β-Ga2O3 (space group C2/m), N on O's site next to a vacancy of Ga, on the Ga site with 4 O neighbours at a mean 1.84 Å and the O site with 3 Ga neighbours at a mean 1.87 Å, net spin 2 μB at charge 0 and 1 μB at charge -1; r2SCAN (remark: one charge is never the lowest (negative U); such barriers missed their lab check, and real ones can be far lower); classical electron capture barrier at charge 0 from the configuration coordinate diagram 0.05 eV; Marcus-theory energy barrier to electron capture, initial charge 0 0.03 eV
ZnTe (space group F-43m), Sn on Zn's site, net spin 1 μB at charge +1 and 0 μB at charge 0; r2SCAN (remark: such barriers missed their lab check, and real ones can be far lower); classical electron capture barrier at charge +1 from the configuration coordinate diagram 0.59 eV; Marcus-theory energy barrier to electron capture, initial charge +1 0.62 eV; classical hole capture barrier at charge 0 from the configuration coordinate diagram 0.43 eV; activation barrier for capture of a hole at charge 0, Marcus model 0.32 eV
HZO (space group Pc), Mg dopant on a Hf site neighboring interstitial H (Mg$_\text{Hf}$–H$_\text{i}$), μ$_{tot}$(q = 0) = 1 μB, μ$_{tot}$(q = -1) = 0 μB, q = -1 in a metastable atomic configuration; r2SCAN (remark: one charge is never the lowest (negative U); the host also self-traps holes; from an extrapolated curve; such barriers missed their lab check, and real ones can be far lower); classical hole capture barrier at charge -1 from the configuration coordinate diagram 0.10 eV; activation barrier for capture of a hole at charge -1, Marcus model 0.13 eV
rutile germanium dioxide (space group P4$_{2}$/mnm), Tc dopant on a Ge site (Tc$_\text{Ge}$), μ$_{tot}$(q = 0) = 3 μB, μ$_{tot}$(q = -1) = 2 μB; r2SCAN (remark: one charge would lose its carrier to a band; such barriers missed their lab check, and real ones can be far lower); classical electron capture barrier at charge 0 from the configuration coordinate diagram 0.34 eV; Marcus-theory energy barrier to electron capture, initial charge 0 0.33 eV; classical hole capture barrier at charge -1 from the configuration coordinate diagram 1.80 eV; activation barrier for capture of a hole at charge -1, Marcus model 1.99 eV
c-silicon, Zn at a substitutional site neighboring interstitial Cr (Zn$_\text{Si}$–Cr$_\text{i}$), μ$_{tot}$(q = 0) = 4 μB, μ$_{tot}$(q = -1) = 5 μB; r2SCAN (remark: such barriers missed their lab check, and real ones can be far lower); classical electron capture barrier at charge 0 from the configuration coordinate diagram 0.01 eV; Marcus-theory energy barrier to electron capture, initial charge 0 0.01 eV; activation barrier for capture of a hole at charge -1, Marcus model 1.31 eV
monoclinic zirconia, C dopant on an O site (C$_\text{O}$), O site type: 3 × Zr at mean 2.09 Å, spin polarization 2 μB at q = +2 and 1 μB at q = +1, metastable minimum used for q = +1; HISS (remark: one charge is never the lowest (negative U); the spin is unsure; the host also self-traps holes; such barriers missed their lab check, and real ones can be far lower); classical hole capture barrier at charge +1 from the configuration coordinate diagram 1.38 eV; activation barrier for capture of a hole at charge +1, Marcus model 1.39 eV
alpha-alumina, interstitial W (W$_\text{i}$), μ$_{tot}$(q = -1) = 1 μB, μ$_{tot}$(q = -2) = 0 μB; r2SCAN (remark: one charge is never the lowest (negative U); such barriers missed their lab check, and real ones can be far lower); classical electron capture barrier at charge -1 from the configuration coordinate diagram 0.00 eV; Marcus-theory energy barrier to electron capture, initial charge -1 0.00 eV
IGZO (space group P2/m), N dopant on an O site neighboring a Si dopant on a Ga site (N$_\text{O}$–Si$_\text{Ga}$), cation-ordered structure, O site coordinated by 2 Ga + 2 Zn (mean distance 2.03 Å), total magnetic moment 1 μB for q = +3 and 0 μB for q = +2; DD-r2SCAN (remark: the pair isn't bound at some charges; the carrier changes its orbital on the way; from an extrapolated curve; such barriers missed their lab check, and real ones can be far lower); classical hole capture barrier at charge +2 from the configuration coordinate diagram 0.04 eV
alpha-quartz SiO2 (space group P3221), S on O's site next to Zr on Si's site, net spin 1 μB at charge -1 and 0 μB at charge -2; DD-r2SCAN (remark: it has rearranged away from the named sites; a lower electronic state was found; one vibration describes it poorly; such barriers missed their lab check, and real ones can be far lower); classical electron capture barrier at charge -1 from the configuration coordinate diagram 0.54 eV; Marcus-theory energy barrier to electron capture, initial charge -1 0.13 eV
c-indium oxide, Se dopant on an O site (Se$_\text{O}$), μ$_{tot}$(q = +2) = 0 μB, μ$_{tot}$(q = +1) = 1 μB; HSE06 (remark: one charge is never the lowest (negative U); from an extrapolated curve; such barriers missed their lab check, and real ones can be far lower); classical electron capture barrier at charge +2 from the configuration coordinate diagram 0.19 eV; Marcus-theory energy barrier to electron capture, initial charge +2 0.17 eV
wurtzite gallium nitride, P dopant on a N site neighboring interstitial Ga (P$_\text{N}$–Ga$_\text{i}$), μ$_{tot}$(q = +3) = 0 μB, μ$_{tot}$(q = +2) = 1 μB, q = +3 in a metastable atomic configuration; HSE06 (remark: one charge is never the lowest (negative U); from an extrapolated curve; such barriers missed their lab check, and real ones can be far lower); classical electron capture barrier at charge +3 from the configuration coordinate diagram 0.30 eV
3C-SiC (space group F-43m), interstitial N, net spin 0 μB at charge +1 and 1 μB at charge 0; HISS (remark: the spin is unsure; such barriers missed their lab check, and real ones can be far lower); classical electron capture barrier at charge +1 from the configuration coordinate diagram 0.43 eV; Marcus-theory energy barrier to electron capture, initial charge +1 0.46 eV; classical hole capture barrier at charge 0 from the configuration coordinate diagram 0.39 eV; activation barrier for capture of a hole at charge 0, Marcus model 0.30 eV
anatase titanium dioxide (space group I4$_{1}$/amd), Bi dopant on a Ti site (Bi$_\text{Ti}$), μ$_{tot}$(q = +1) = 0 μB, μ$_{tot}$(q = 0) = 1 μB; r2SCAN (remark: one charge is never the lowest (negative U); the carrier changes its orbital on the way; such barriers missed their lab check, and real ones can be far lower); classical electron capture barrier at charge +1 from the configuration coordinate diagram 0.06 eV; Marcus-theory energy barrier to electron capture, initial charge +1 0.06 eV
diamond-cubic germanium, Bi at a substitutional site neighboring S at a substitutional site (Bi$_\text{Ge}$–S$_\text{Ge}$), μ$_{tot}$(q = 0) = 1 μB, μ$_{tot}$(q = -1) = 0 μB; HSE06 (remark: it has rearranged away from the named sites; one charge is never the lowest (negative U); the carrier changes its orbital on the way; from an extrapolated curve; such barriers missed their lab check, and real ones can be far lower); classical electron capture barrier at charge 0 from the configuration coordinate diagram 0.04 eV; Marcus-theory energy barrier to electron capture, initial charge 0 0.03 eV; activation barrier for capture of a hole at charge -1, Marcus model 0.07 eV
zinc-blende gallium arsenide, Os dopant on a Ga site (Os$_\text{Ga}$), μ$_{tot}$(q = 0) = 1 μB, μ$_{tot}$(q = -1) = 2 μB; DD-r2SCAN (remark: the spin is unsure; such barriers missed their lab check, and real ones can be far lower); classical electron capture barrier at charge 0 from the configuration coordinate diagram 0.00 eV; Marcus-theory energy barrier to electron capture, initial charge 0 0.00 eV; activation barrier for capture of a hole at charge -1, Marcus model 2.03 eV
β-silicon nitride, C dopant on a Si site (C$_\text{Si}$), μ$_{tot}$(q = -3) = 1 μB, μ$_{tot}$(q = -4) = 0 μB; HSE06 (remark: one charge is never the lowest (negative U); it has rearranged away from the named sites; the same atoms are lower as another defect; an unsure charge correction; such barriers missed their lab check, and real ones can be far lower); classical electron capture barrier at charge -3 from the configuration coordinate diagram 0.63 eV; Marcus-theory energy barrier to electron capture, initial charge -3 0.31 eV; activation barrier for capture of a hole at charge -4, Marcus model 1.47 eV